{"compound": "CH3C(C)C(C)CH2* + O* → CH3C(C)C(C)CH* + OH* on Ru(10-11)", "method": "harmonic transition-state theory on rev-vdW-DF2", "remark": "this method missed its lab check on barriers", "log10 of the forward rate constant in s⁻¹ at 200 °C, per site at unit coverages": -4.6, "log10 of the forward rate constant in s⁻¹ at 300 °C, per site at unit coverages": -1.5, "log10 of the forward rate constant in s⁻¹ at 400 °C, per site at unit coverages": 0.7, "log10 of the reverse rate coefficient in s⁻¹ per surface site at 300 °C, for unit coverages of the reacting species": 3.1}
{"compound": "(0001) surface of β-Si3N4 covered by 6.0 NH2 and 6.0 NH per nm²", "system": "reaction N-SiH(NMe2)2* + N2H4 → N-SiH(NMe2)(NHNH2)* + HNMe2 (co-reactant's ligand exchange; following N-H* + SiH(NMe2)3 → N-SiH(NMe2)2* + HNMe2; the grafted Si is bonded to one NH of the surface), 1.50 nm² surface cell", "method": "RPBE//r2SCAN+rVV10", "remark": "not checked against measurements", "pre-reaction adsorption energy, negative when bound [eV]": 0.05, "energy change on going from the separated reactants to the separated products [eV]": -0.17, "reaction energy at the most stable site found, from separated reactants to separated products [eV]": -0.13, "ΔE_rxn from the separated reactants to the adsorbed products, prior to desorption [eV]": 0.13, "energy cost of desorbing the gaseous product from the surface [eV]": -0.30}
{"compound": "amorphous InGaZnO_x (In/Ga/Zn molar ratio 1/1/4)", "system": "Zn atom (neighbours O at 1.90, 1.92, 1.94 and 2.12 Å; nearest metal Zn at 2.66 Å; 3.96 Å from the defect) at interstitial H (charge 0; as H on metal; nearest metals Zn at 1.7 Å, Zn at 2.0 Å, Zn at 3.0 Å, Zn at 3.2 Å and In at 3.3 Å)", "method": "LAK on r2SCAN geometries", "remark": "a learned potential made the glass; the structure isn't a minimum in HSE06; this form is never the stable one in HSE06", "s-projected atomic spin population (PAW sphere) [electrons]": -0.002, "spin-up minus spin-down p occupancy of the atom's PAW sphere [electrons]": -0.002, "d-projected spin population within the atomic PAW sphere [electrons]": 0.008}
{"compound": "the aqueous half-reaction [Au(C2O4)(H2O)2]⁺ + 2 e⁻ ⇌ [Au(C2O4)(H2O)]⁻ + H2O", "system": "ligand, in any protonation state: oxalate", "method": "PBE0-D3(BJ)/SMD//B3LYP-D4 with 12 explicit outer waters", "remark": "the method's mean absolute error on like measurements is 0.19 V", "standard half-cell reduction potential versus SHE [V]": 1.18}
{"compound": "formation of Mo((CH3)3CN)* and O* from MoO((CH3)3CN)* on the (321) surface of molybdenum", "method": "optB88-vdW//rev-vdW-DF2", "remark": "this method puts whole depositions too far uphill", "reaction energy relative to isolated adsorbed species, without coadsorbate interactions [eV]": 0.11}
{"compound": "amorphous-phase Ti54Si36N10", "system": "amorphized by a melt-quench cycle", "method": "r2SCAN on PBEsol geometries", "remark": "a learned potential made the glass", "rough relative contribution of titanium to the PDOS at the Fermi level [%]": 94, "rough relative contribution of silicon to the PDOS at the Fermi level [%]": 5, "rough relative contribution of nitrogen to the PDOS at the Fermi level [%]": 1}
{"compound": "monolayer h-BN", "system": "etch step F2(g) → F (near the surface, with no covalent bond to it) + F (on 1 B) (F2 breaking its F-F bond), 1.35 nm² cell", "method": "r2SCAN+rVV10", "remark": "charges from the smooth valence density", "Σq_Bader (gas-derived atoms, TS) [e]": -0.57}
{"compound": "NH(ads) + O(ads) → OH(ads) + N(ads) on Si-terminated NbSi2(10-12)", "method": "harmonic transition-state theory on RPBE//rev-vdW-DF2", "remark": "the surface itself rearranges", "log10 of the forward rate constant in s⁻¹ at 200 °C, per site at unit coverages": 3.3, "log10 of the forward rate constant in s⁻¹ at 300 °C, per site at unit coverages": 5.0, "log10 of the forward rate constant in s⁻¹ at 400 °C, per site at unit coverages": 6.2, "log10 of the reverse rate coefficient in s⁻¹ per surface site at 300 °C, for unit coverages of the reacting species": 11.0}
{"compound": "the gas-phase abstraction RuF5 + SiCl3 → RuF4 + SiCl3F", "method": "PBE0-D3(BJ)//ωB97X-D3(BJ)", "remark": "the same calculation in ωB97M-V missed its lab check on transition metals' reaction enthalpies", "molar reaction enthalpy Δ_rH at T = 298 K [kJ/mol]": -372.9}
{"compound": "a-SiO2 (4.1 OH/nm²)", "system": "reaction O-H* + MoO2Cl2 → O-MoO2Cl* + HCl at a full inhibitor layer of dichlorodimethylsilane (bound by SiMe2Cl2 + H* → SiC2H6Cl* + HCl; 2.8 per nm²), 10 Pa gas pressure, 1.45 nm² cell", "method": "transition-state theory on r2SCAN+rVV10", "remark": "not checked against measurements; one patch of a glass that a learned potential made; the slab has a lower form; with estimated vibrations", "Arrhenius activation energy referenced to the adsorbed state at 400 °C [eV]": 0.77, "base-10 logarithm of the Arrhenius A factor for reaction from the adsorbed precursor state in s⁻¹ at 400 °C": 11.8, "log k (base 10, k in s⁻¹) for the surface reaction from the adsorbed state at 400 °C": 6.1, "decadic logarithm of the reverse reaction rate constant, k in s⁻¹, at 400 °C": 11.3, "log10 γ (γ = reaction probability per collision) at 400 °C": -8.1}
{"compound": "a-In-Zn-O (In:Zn = 2:1) containing an H_i defect", "system": "charge -1, with H bonded to Zn at 1.91 Å, In at 2.01 Å, Zn at 2.06 Å, and 2.59 Å from the nearest O", "method": "DFT-r2SCAN", "remark": "a learned potential made the glass; this method's wavenumbers just missed their lab check", "highest H vibrational frequency in the harmonic approximation [1/cm]": 1111, "Bader charge of H [e]": -0.49}
{"compound": "a-Al2O3 (7.2 OH/nm²)", "system": "reaction O-H* + HfCl4 → O-HfCl3* + HCl at a full inhibitor layer of acetic acid (bound by AcOH + OH* → C2H3O2* + H2O; 5.4 per nm²), less one molecule per cell,, 1.11 nm² supercell", "method": "optB88-vdW//r2SCAN+rVV10", "remark": "not checked against measurements; one patch of a glass that a learned potential made; the reference layer relaxed to a lower form; the slab has a lower form", "apparent activation energy relative to the separated reactants [eV]": 0.16, "barrier height measured from the adsorbed state [eV]": 1.85, "shift of the transition-state energy by the inhibitor, inhibited less uninhibited surface, each at its best site [eV]": 1.68, "ΔE_r for non-interacting reactants going to non-interacting products [eV]": -0.41}
{"compound": "aqueous oxidation of the Si-C bond of Si(OSiH3)3-CH3 (a cluster model of a low-k organosilicate) by peracetic acid", "system": "stepwise oxidative pathway, 1 M etchant, 3 added explicit waters", "method": "r2SCAN-D4/SMD//B3LYP-D4", "remark": "this method missed its lab check", "overall free-energy barrier ΔG‡ (25 °C, largest climb from the reactants or any earlier minimum) [kJ/mol]": 107.8, "log10(k_Eyring/s⁻¹) per bond at 25 °C with 1 mol/L etchant": -6.1}
{"compound": "gas-phase dissociation InH(OMe)2 → InH(OMe) + OCH3", "method": "CCSD(T)//ωB97X-D3(BJ)", "remark": "not checked against measurements", "dissociation energy at 0 K [eV]": 3.23}
{"compound": "the first intermediate in the aqueous cleavage of the Ga-O bond of Ga(OH)2(H2O)-OGa(OH)2(H2O) (a cluster model of Ga2O3) by NH2OH (by its O)", "system": "3 further explicit waters, etchant at 1 mol/L, a path on which the metal first binds the new group; at this point: with the bond whole and a new group other than water on the metal", "method": "B3LYP-D4/C-PCM", "length of the Ga–O bond to the leaving group [Å]": 1.836}
{"compound": "Sn6 cluster on H-terminated Si(111) (one H per top Si atom)", "system": "no reaction with the surface", "method": "rev-vdW-DF2", "remark": "the same calculation in r2SCAN+rVV10 missed its lab check; the flat form isn't level", "energy of the heaped or upright form less the flat-lying form [eV]": -1.29}